{"formula": "Zr3NiAgCuAl3", "sg": "P-6", "xc": "PBEsol", "remark": "without LO-TO splitting", "highest zone-center phonon frequency [cm-1]": 346}
{"formula": "cubic TiCuCoAl", "sg": "F-43m, cubic", "xc": "PET-OMat-S (machine-learned potential)", "volume [Å³/atom]": 13.0}